Compound; Space group; System; Functional; Remark; Isotropic ⁶⁹Ga hyperfine coupling a [MHz]; Axial ⁶⁹Ga hyperfine coupling b (A∥ = a + 2b) [MHz]
wurtzite GaN; P63mc, No. 186; point defect Pt_{Ga}, charge +1, spin 1, about Cs symmetry, nucleus: Ga with 4 N at 1.94 to 1.95 Å, 3.28 Å from the atom with the most spin, mean of 2 alike; DD-PBE0 on HSE06 geometries; "the ground state is unsure; rough, as it's sensitive to the k-mesh; the isotropic part lacks core polarization"; -8.57; 1.23
monoclinic Ga2O3; -; C_{O}–Li_{i} complex, charge 0, spin 1/2, on the O site with 4 Ga at a mean 2.01 Å, about C1 symmetry, nucleus: Ga with 5 O at 1.95 to 2.17 Å and 1 C at 2.05 Å, 2.05 Å from the atom with the most spin; HSE06; "this charge is never the stable one; the isotropic part lacks core polarization"; 74.3; 11.0